the aqueous cleavage of the Ge-N bond of GeF3-NH2 (a cluster model of the oxidised surface of a nitride of Ge) by OH⁻, 3 further explicit waters, etchant at 1 mol/L, associative path by DLPNO-CCSD(T)/CBS//B3LYP-D4 plus ωB97M-V/SMD solvation (remark: this method missed its lab check) => Gibbs free energy barrier at 25 °C (largest rise from the reactants or any preceding minimum) 45.8 kJ mol⁻¹, log10 of the pseudo-first-order Eyring rate constant per bond in s⁻¹ at 25 °C and 1 mol/L etchant 4.8
aqueous cleavage of the Ti-N bond of Ti(OOH)(OH)2-NHTi(OH)3 (a cluster model of titanium nitride in peroxide) by OH⁻, reactants plus 3 explicit H2O, etchant conc. 1 M, hydrolysis route by PBE0-D3(BJ)/SMD//B3LYP-D4 (remark: this method missed its lab check; the metal has fewer neighbors than in many solids, so may react far more easily than its film; the metal may hold too few waters; ωB97M-V's barriers on metals are below measured ones; forms with a further bridge, which can be much lower, were left out) => Gibbs free energy barrier at 25 °C (largest rise from the reactants or any preceding minimum) 13.4 kJ mol⁻¹, log10 of the pseudo-first-order Eyring rate constant per bond in s⁻¹ at 25 °C and 1 mol/L etchant 10.4
the aqueous cleavage of the Si-O bond of Si(NH2)3-OSiH3 (a cluster model of silicon oxynitride) by HO2⁻ (keeping its O-O bond), 3 further explicit waters, etchant at 1 mol/L, an alternative to the lowest path found, associative path by r²SCAN-D4/SMD//B3LYP-D4 (remark: this method missed its lab check) => Gibbs free energy barrier at 25 °C (largest rise from the reactants or any preceding minimum) 48.6 kJ mol⁻¹